First-principles data

We ran PBEsol on the band of the O-H stretch of OH bonded to Ga (one mode per cell) at the reacting site after the step O-SiH2(NHtBu)* + H2O → O-SiH2(OH)* + tBuNH2 (earlier: SiH2(NHtBu)2 binds at O-H and loses NHtBu as tBuNH2) on amorphous InGaZnO4 surface model (OH coverage = 6.9 nm⁻²) (1.2 nm² cell) (remark: one small patch, and a learned potential made the glass; the product may have lower forms) and found that its ⟨d⟩ of the stretching bonds is 0.973 Å.

When one Cl2 molecule in non-crystalline TiSi2O6 (at one cell's bottleneck, in a ring of 1 Ti, 5 Si and 6 O atoms, centred 1.86 Å from the nearest atom of the undisturbed glass, closest contact Cl to O 2.69 Å) is calculated with rev-vdW-DF2 on r2SCAN+rVV10 geometries (remark: not checked against measurements; a learned potential made the glass; for the intact gas, which may also react with the glass), the energy barrier for permeation from the gas phase to the highest saddle point on the most favourable path through the glass is 2.12 eV and the migration energy E_m (deepest site to the peak of the lowest-barrier path across the glass) is 2.45 eV.

When a Rh substitutional on B (RhB) in zincblende boron phosphide is calculated with r2SCAN with HSE06 band edges (remark: less sure for a partly filled d or f shell; a charge may not be stable; not converged with the cell's size), the (0/-) defect level above the top of the valence band is 1.86 eV and the (0/-) defect level below the bottom of the conduction band is 0.10 eV.

We ran harmonic transition-state theory on rev-vdW-DF2 on the reaction Ti(C6H6)2* → Ti(C6H6)* + C6H6* on N/Ti-terminated TiN(100) (remark: this method missed its lab check on barriers; the path may rise further; only an estimate, as no saddle converged) and found that its lg(k_fwd/s⁻¹) at 200 °C is -7.4, its lg(k_fwd/s⁻¹) at 300 °C is -3.7, its lg(k_fwd/s⁻¹) at 400 °C is -1.1, its log10 of the reverse rate constant in s⁻¹ at 300 °C, per site at unit coverages is -2.6 and its log10 of the fraction of gas-phase collisions with the surface that lead to reaction at 300 °C is -12.8.

We ran PBE0-D3(BJ) on r2SCAN+rVV10 geometries on the reaction Si-O + HCl → Si-Cl + H-O of one molecule with one Si-O bond in non-crystalline Zn2SiO4 (at one 1.63 Å bond picked as typical, with the attacked Si bonded to 4 O, and the leaving O to 1 Si and 2 Zn at angles of 122° and 129° to the bond) (remark: a learned potential made the glass; the molecule falls apart with no barrier) and found that its calculated E_g(Γ) of the product cell is 4.84 eV.

When CH3C(CH)C(CH)CH3 adsorbed on Al/Ru-terminated RuAl(110) is calculated with rev-vdW-DF2, the shortest C–Ru bond length between adsorbate and surface is 2.06 Å, the shortest C–Al bond length between adsorbate and surface is 2.17 Å, the shortest H–Ru bond length between adsorbate and surface is 1.88 Å, the C–H bond length in the adsorbate is 1.19 Å and the longest C-C bond length in the adsorbate is 1.50 Å.

We ran ωB97X-D3(BJ) on gaseous Zn(C2H5)(dmap) (dmap: 1-dimethylamino-2-propoxide) and found that its μ_tot is 4.27 D.

We ran HSE06 on interstitial Si near the interface of SiO2 on Si3N4 (1.8 Å into the amorphous SiO2 from interface 1, bonded to 1 N + 2 O + 1 Si at charge +2, bonded to 2 O + 2 Si at charge 0) (remark: one site in one model; the defect moves or rebonds away from this site) and found that its spin-only total magnetic moment of the supercell, charge state +2 is 0.00 μ_B, its length of the shortest bond formed by the Si atom, with O, charge state +2 is 1.632 Å and its partial charge of the silicon atom from intrinsic atomic orbitals, charge state +2 is 1.22 e.